First-principles data

## hcp rhodium
GGA-PBE results
DOS near E_F (about ±0.2 eV): 1.743 states/eV per atom